Simulation summary

r2SCAN-D4//PBE0-D3(BJ) run on gas-phase reaction AlMe2(iBu) → AlHMe2 + Me2C=CH2 (remark: not checked against measurements) finished: reaction enthalpy at 298 K = 105.2 kJ/mol